Calculated properties

| Crystal | Symmetry | Method | Atomic volume [Å^3/atom] |
|---|---|---|---|
| ZrAuTl | F-43m | r²SCAN | 23.1 |